wurtzite GaN [P63mc], F on N's site next to Mg on Ga's site, in its lowest form at each charge by HSE06 hybrid DFT (remark: not checked against measurements) → change in defect formation energy at -1.5% volumetric strain under hydrostatic deformation, charge state -1, Fermi level at the VBM 136 meV, change in defect formation energy at +1.5% volumetric strain under hydrostatic deformation, charge state -1, Fermi level at the VBM -141 meV, change in defect formation energy at -2% biaxial strain in the (001) plane for charge state -1, with the Fermi level at the VBM 3 meV, change in defect formation energy at -1% strain under uniaxial stress along [100] for charge state -1, most favorable orientation, Fermi level at the VBM -94 meV, change in defect formation energy at +1% strain under uniaxial stress along [100] for charge state -1, most favorable orientation, Fermi level at the VBM -94 meV
alpha-Al₂O₃ [R3̄c], complex of a Si atom occupying an Al lattice site and a Si atom occupying an Al lattice site, charge +1, spin 1/2, about C1 symmetry, nucleus: O with 3 Al at 1.80 to 1.91 Å, 2.3 Å from the atom with the most spin by r2SCAN on HSE06 geometries (remark: this charge is never the stable one; in a test radical the isotropic part was over 25% off the all-electron value) → isotropic ¹⁷O hyperfine constant A_iso -99.0 MHz, axial component of the ¹⁷O hyperfine tensor, (A∥ − A_iso)/2 -11.5 MHz
AlH2(N(CH3)3) adsorbed on Al-terminated NiAl(100) by rev-vdW-DF2 (remark: this method missed its lab check) → energy of formation from Al(s), CH₄(g), NH₃(g) and H₂(g) 0.41 eV
a free-standing (111) film of 6 cation layers cut from monoclinic (P21/c) Hf0.5Zr0.5O2, Hf and Zr in alternate planes, bare, doped with 2 Y for Hf and 1 O vacancy per 49 Å² cell, dopants in the outermost cation layer by r2SCAN on r2SCAN+rVV10 geometries (remark: the same calculation in r2SCAN+rVV10 missed its lab check) → segregation energy relative to the middle of the film (negative = favorable) -0.984 eV per Y
the reaction CH2CCHCCH* → CH2CCHC* + CH* on Sc/Si-terminated ScSi(010) (axes c < a < b) by rev-vdW-DF2 → r‡(C–C), breaking bond 2.12 Å, transition-state imaginary-mode wavenumber with immobile slab atoms, sign dropped 331 cm-1, transition-state net Bader charge of the adsorbate -3.12 e, ZPE(TS) − ZPE(reactant state) -0.09 eV
(100)-oriented orthorhombic Hf₀.₅Zr₀.₅O₂ on amorphous SiO₂, added Al atom (bonded to 4 O at 1.75 to 1.85 Å; 0.9 Å into the orthorhombic Hf0.5Zr0.5O2 from the interface) at an O vacancy with 2 Al in place of Zr and Hf beside it (charge 0; 1.2 Å into the orthorhombic Hf0.5Zr0.5O2 from the interface) in a stack by HSE06 hybrid DFT (remark: one small model of the interface; the alloy is an ordered stand-in) → ground-state IAO charge of Al 1.29 e
(101)-oriented α-cristobalite SiO₂ with 4.9 single surface silanol groups per square nanometer, etch step (*NH)Si(CH3)3 + HF(g) → *NH2 + SiF(CH3)3(g) (HF breaking the last Si-N back bond), lateral cell size: 1.63 nm² by transition-state theory on HSE06-D3(BJ)//r2SCAN+rVV10 (remark: r2SCAN+rVV10 missed its lab check on barriers; a higher saddle may lie on the way; the saddle covers only a later part of the step) → log10 of the reaction rate per free site in s⁻¹ from the gas phase at 1 Torr and 250 °C 1.7, log10 of the reaction rate per free site in s⁻¹ from the gas phase at 1 Torr and 600 °C 1.6, common logarithm of the rate coefficient in s⁻¹ for crossing the barrier from the adsorbed state at 25 °C 0.8, common logarithm of the rate coefficient in s⁻¹ for crossing the barrier from the adsorbed state at 250 °C 5.9, common logarithm of the rate coefficient in s⁻¹ for crossing the barrier from the adsorbed state at 600 °C 8.6
HCOOH/Rh(100) adsorption system by r2SCAN+rVV10//rev-vdW-DF2 (remark: the same calculation in rev-vdW-DF2 missed its lab check) → ΔE_ads (negative for stable adsorption) -0.98 eV, formation energy relative to H₂O(g), CH₄(g) and H₂(g) 1.28 eV
bare Cu(100) surface, Cl atom (bonded to B, and to 2 Cu of the surface) of intact adsorbed BCl3, coverage 0.99 × 10¹⁴ cm⁻² by PBEsol ΔSCF on r2SCAN+rVV10 geometries (remark: not checked against measurements) → Cl 2p3/2 BE shift (after adding the work function of the surface without adsorbates, reference: Cl attached to B in BCl₃ vapor) -2.68 eV
rutile SnO₂, Re atom occupying a Sn lattice site, total spin moment of 0 μB in the +3 charge state and 1 μB in the +2 charge state by HISS → total mass-weighted distortion ΔQ (+3/+2) 2.41 amu^½ Å, maximum atomic displacement between charge states +3 and +2 0.11 Å
a-InGaZnO (In:Ga:Zn = 3:2:1), O atom (bonded to 3 In at 2.05 to 2.12 Å), pristine structure from quench run 4 by HSE06 on r2SCAN geometries (remark: such values missed their lab check; a learned potential made the glass) → ¹⁷O quadrupolar coupling constant C_Q 5.67 MHz
gas-phase dissociative electron attachment e⁻ + Cu(acac)(C2Me2) → Cu(C2Me2)⁻ (as loosely held pieces) + acac, C2Me2: 2-butyne, acac: acetylacetonato by B2GP-PLYP-D3(BJ)//ωB97X-D3(BJ) (remark: not checked against measurements) → thermochemical onset at 0 K 4.06 eV
amorphous gallium-zinc oxide (1:5 Ga:Zn), Zn atom (bonded to 3 O and 1 H; to 4 O without the defect; 1.70 Å from the defect) at interstitial H (charge -1; as H on metal; nearest metals Zn at 1.6 Å, Zn at 1.7 Å, Zn at 2.4 Å, Zn at 2.4 Å and Zn at 3.0 Å) by r2SCAN meta-GGA (remark: such values missed their lab check; a learned potential made the glass; usually not the lowest form at this charge) → QCC C_Q for Zn-67 13.7 MHz, asymmetry η_Q of the quadrupole coupling tensor 0.15
Fe(Hf) substitutional point defect at the 180° domain wall with (010) wall plane in FE orthorhombic Pca2_1 Hf₀.₅Zr₀.₅O₂, Pbca-type DW (tetragonal-mode reversal, no polar-layer shift), alternating (001) cation planes, charge state -1, defect site (0, 0, 0) of the nonpolar parent, 53 Å² of DW per defect, DW migration with O crossing the cation plane by PBEsol on r2SCAN+rVV10 geometries (remark: not checked against measurements) → total barrier to moving the same area of domain wall with no defect present 0.729 eV
clean GaAs (110), reaction H2S(g) → SH* + H* (dissociative adsorption; SH goes to the Ga atom and H to the As atom) at two top atoms that face each other across a trough (bare Ga and bare As), 1.35 nm² simulation cell by transition-state theory on HSE06-D3(BJ)//r2SCAN+rVV10 (remark: r2SCAN+rVV10 missed its lab check on barriers) → log10 of the rate coefficient in s⁻¹ for crossing the barrier out of the adsorbed state at 400 °C 10.3, log10 of the rate coefficient in s⁻¹ for crossing the barrier out of the adsorbed state at 550 °C 10.7, log10 of the rate coefficient in s⁻¹ for crossing the barrier out of the adsorbed state at 700 °C 11.0
hydroxylated w-ZnO(0001) with a bridging OH density of 5.6 nm⁻², band of the bend of OH bonded to Zn (one mode per cell) at the reacting site after the step O-H* + HfCl4 → O-HfCl3* + HCl, slab model with a cell area of 1.1 nm² by r2SCAN+rVV10 (remark: the slab has an unscreened polarization field; the product may have lower forms) → relative weight of the specified vibration in the band 76 %